amorphous SiO2 with 4.1 OH per nm², C atom (in a molecule with no bond to the surface; bonded to O and Co; one of 6 alike) of intact adsorbed dicobalt hexacarbonyl tert-butylacetylene, coverage 0.69 per nm² by r2SCAN+rVV10 (remark: one small patch, and a learned potential made the glass; the surface is metastable, as it has a lower form) => bond length C-O 1.14 Å, bond length C-Co 1.78 Å, height above the adsorbate-free surface's top heavy atom 3.2 Å
clean Si(100)-p(2×2) surface with asymmetric dimers, C atom (bonded to O and S, and to Si of the surface) of intact adsorbed COS, coverage = 0.85/nm2 by r2SCAN+rVV10 (remark: partly dissociated, with a bond stretched by over 18%) => bond length C-O 1.19 Å, bond length C-S 1.86 Å, bond length C-Si (to the surface) 1.95 Å, height above the adsorbate-free surface's top heavy atom 1.6 Å
baddeleyite-type hafnium oxide, Mg substitutional on Hf paired with a C substitutional on O, defect charge 0, O site with CN = 3, C1 point symmetry by HSE06 at r2SCAN's lattice => bond length C-O (at the defect) 1.315 Å
clean Si-Co-Si trilayer-terminated CoSi2(111), C atom (in C5MoO5; bonded to O and Mo; one of 5 alike) of reacted Mo(CO)6 (split into C5MoO5 (on Co and Si) and CO (on Co)), coverage = 0.91/nm2 by r2SCAN+rVV10 (remark: other products may be lower) => bond length C-O 1.15 Å, bond length C-Mo 2.05 Å, height above the adsorbate-free surface's top heavy atom 2.6 Å
pristine RuAl (110) facet, C atom (in CO; bonded to O, and to Ru of the surface) of reacted W(CO)6 (split into C4O4W (on Al and Ru) and 2 × CO (on Ru)), coverage = 1.00/nm2 by r2SCAN+rVV10 (remark: other products may be lower) => bond length C-O 1.15 Å, bond length C-Ru (to the surface) 1.87 Å, height above the adsorbate-free surface's top heavy atom 2.0 Å
bare NiSi(010), in the setting Pnma, whose b is the shortest axis, C atom (bonded to O and W; one of 3 alike) of intact adsorbed W(CO)6, coverage 0.89 per nm² by r2SCAN+rVV10 (remark: the thin slab distorts; the surface is metastable, as it has a lower form; a bond of the surface opens) => bond length C-O 1.14 Å, bond length C-W 2.03 Å, height above the adsorbate-free surface's top heavy atom 3.8 Å
bare C54-TiSi2(001), C atom (bonded to O, and to 2 Si and Ti of the surface) of intact adsorbed CO, coverage 0.64 per nm² by r2SCAN+rVV10 (remark: the thin slab distorts; the surface is metastable, as it has a lower form) => bond length C-O 1.32 Å, shortest bond length C-Si (to the surface) 1.90 Å, longest bond length C-Si (to the surface) 1.91 Å, bond length C-Ti (to the surface) 2.19 Å, height above the adsorbate-free surface's top heavy atom 1.1 Å
clean (0001) surface of cobalt, C atom (bonded to O and Mo, and to 3 Co of the surface; one of 2 alike) of intact adsorbed Mo(CO)6, coverage = 1.19/nm2 by r2SCAN+rVV10 (remark: at best metastable, as a reacted form is lower) => bond length C-O 1.23 Å, bond length C-Mo 2.28 Å, shortest bond length C-Co (to the surface) 1.95 Å, longest bond length C-Co (to the surface) 2.08 Å, height above the adsorbate-free surface's top heavy atom 1.6 Å
pristine α-Al2O3(0001), C atom (bonded to O and 2 C) of intact adsorbed acetone, coverage = 0.73/nm2 by r2SCAN+rVV10 => bond length C-O 1.24 Å, shortest bond length C-C 1.48 Å, longest bond length C-C 1.49 Å, height above the adsorbate-free surface's top heavy atom 3.0 Å
Ir(111) surface with a 1/4 ML (2×2) oxygen overlayer in fcc hollow sites, C atom (bonded to O and Co, and to O of the surface) of intact adsorbed CoCp(CO)2, coverage = 0.98/nm2 by r2SCAN+rVV10 (remark: partly dissociated, with a bond stretched by over 18%; at best metastable, as a reacted form is lower; a bond of the surface opens) => bond length C-O 1.20 Å, bond length C-Co 2.07 Å, bond length C-O (to the surface) 1.31 Å, height above the adsorbate-free surface's top heavy atom 1.3 Å
gaseous tricarbonyl(2,3-dimethylbutadiene)ruthenium (Ru(dmbd)(CO)3), C atom (bonded to O and Ru; one of 3 alike), isolated molecule by r2SCAN+rVV10 => bond length C-O 1.15 Å, bond length C-Ru 1.91 Å
bixbyite indium oxide (Ia-3), W substitutional on In paired with a C substitutional on O, C1 geometry, q = +3 by RPBE at r2SCAN's lattice => bond length C-O (at the defect) 1.521 Å